{"compound": "orthorhombic IrMg4Ca", "space_group": "Pmma", "system": "neutral Ca-on-Ir antisite (Ca_Ir), simulation box of 24 atoms", "method": "r2SCAN", "average displacement of first-nearest-neighbor atoms away from the defect site [Å]": 0.274, "maximum atomic displacement in the host lattice [Å]": 0.585}
{"compound": "orthorhombic Al3Cu2NiZrSc2", "space_group": "Amm2", "method": "LDA", "average DOS within approximately ±0.4 eV of the Fermi level [states/eV per atom]": 0.692}